Simulation summary

We ran rev-vdW-DF2 on trigonal MnS<sub>2</sub> (manganese disulphide) (P-3m1) (+2.4% biaxial strain in the (0001) plane) and found that its strain normal to the (0001) plane is -1.978 %.

When trigonal TaSiC<sub>2</sub> (P3m1) (+0.8% biaxial strain in the (0001) plane) is calculated with DFT (r2SCAN), the strain normal to the (0001) plane is -0.538 %.

We ran DFT (r2SCAN) on rhombohedral Sn<sub>2</sub>Mo<sub>15</sub>Se<sub>19</sub> (R-3c) (-3% biaxial strain in the (0001) plane) and found that its strain normal to the (0001) plane is 3.262 %.

When trigonal Hf<sub>3</sub>Br<sub>2</sub>Cl<sub>4</sub> (P3m1) (-2.25% biaxial strain in the (0001) plane) is calculated with HSE06+D3, the strain normal to the (0001) plane is 0.937 %.

When W2CrSe4Te2 (P3m1) (-0.75% biaxial strain in the (0001) plane) is calculated with r2SCAN+rVV10, the strain normal to the (0001) plane is 0.328 %.

We ran DFT (r2SCAN) on trigonal Mo<sub>3</sub>V<sub>2</sub>Nb<sub>4</sub> (P-3m1) (+2% biaxial strain in the (0001) plane) and found that its strain normal to the (0001) plane is -2.057 %.

We ran DFT (r2SCAN) on hexagonal Al<sub>3</sub>Zr<sub>2</sub>Hf<sub>2</sub> (P6/mmm) (+1% biaxial strain in the (0001) plane) and found that its strain normal to the (0001) plane is -0.555 %.

We ran DFT (r2SCAN) on trigonal VTiZrN<sub>3</sub> (P3m1) (+1.6% biaxial strain in the (0001) plane) and found that its strain normal to the (0001) plane is -1.338 %.

When trigonal In<sub>3</sub>NP<sub>2</sub> (P3m1) (+1.6% biaxial strain in the (0001) plane) is calculated with DFT (r2SCAN), the strain normal to the (0001) plane is -0.918 %.

When rhombohedral NiCoGe<sub>2</sub>Si<sub>2</sub> (R3m) (+1% biaxial strain in the (0001) plane) is calculated with DFT (r2SCAN), the strain normal to the (0001) plane is -0.791 %.

We ran DFT (PBEsol) on TaMoFe4 (P-3m1) (-1.2% biaxial strain in the (0001) plane) (remark: doubtful) and found that its strain normal to the (0001) plane is 1.021 %.

When trigonal PtCo (P-3m1) (-0.5% biaxial strain in the (0001) plane) is calculated with DFT (PBEsol), the strain normal to the (0001) plane is 0.390 %.